Computed values

YSc2Sb3 [Immm] by MACE-MPA-0 (machine-learned potential) -> shear modulus (Hill average) 38.22 GPa, Young's modulus (Hill average) 95.32 GPa, highest zone-centre vibration of the computed cell 202.5 cm⁻¹, energy of mixing from YSb and ScSb in the Fm-3m structure 17.15 meV/atom, Poisson's ratio (Hill average) 0.247, longitudinal speed of sound in a polycrystal 4.520 km/s
Si7C3Ge4 [Imm2] by GFN1-xTB (tight binding) -> density of states within about 0.4 eV of the Fermi level 0.065 states/eV per atom
titanium tantalum silicide TiTa2Si6 [C222] by MACE-MPA-0 (machine-learned potential) -> lowest optical phonon at the zone centre (negative if imaginary) 123.1 cm⁻¹
Na-Pb compound Na3Pb2 [C2/m], (110) slab, 5.1 Å thin film by PBE -> work function 2.48 eV
palladium nickel germanide PdNiGe [P4/nmm], (100) slab, 3.6 Å thin film by r²SCAN -> work function 4.85 eV
HfO8TiVZr [Cmm2] by PBE -> largest spin moment on one atom 0.953 μB, energy of mixing from HfZr2TiO8 and HfV2TiO8 in the Cmm2 structure 32.50 meV/atom
MoFe2B4 [Immm], (001) surface, 12.5 Å film by PBEsol -> magnetic moment 0.32 μB/atom
GeSb2SeTe3 [R3m], two-dimensional (2D) nanosheet, 2L by rev-vdW-DF2 (remark: doubtful) -> electron affinity 4.91 eV
ilmenite cadmium metastannate, (0001) slab, 15.0 Å thin film by PBEsol -> ionization potential 6.42 eV
scandium aluminum nitride ScAlN2 [P-3m1] by PBEsol -> calculated widest gap near the Fermi level 0.246 eV, calculated gap between filled and empty levels 0.246 eV
HfS2Se2Ta [Pm] by PBE+D3(BJ) -> density of states within about 0.4 eV of the Fermi level 0.350 states/eV per atom
gallium aluminum nitride GaAlN2 [P3m1] by PBEsol -> formation energy -1.07 eV/atom
Al2AsP [Pmn21] by SCAN (remark: doubtful: it includes the strain energy of another functional's geometry) -> formation energy -0.68 eV/atom
AsGaIn2P2 [Imm2], (010) slab, 8.2 Å thin film by revPBE -> electron affinity 3.84 eV
permingeatite (Cu3SbSe4), (100) slab, 14.1 Å thin film by r²SCAN -> calculated band gap 0.00 eV [observed: bulk Cu3SbSe4 (I-42m): band gap = 0.31 eV (300 K, reported gaps scatter widely, probably defects, absorption)]
hafnium tungsten oxide HfWO4 [Cmmm], (100) slab, 10.1 Å thin film by r²SCAN -> density of states within about 0.2 eV of the Fermi level 0.453 states/eV per atom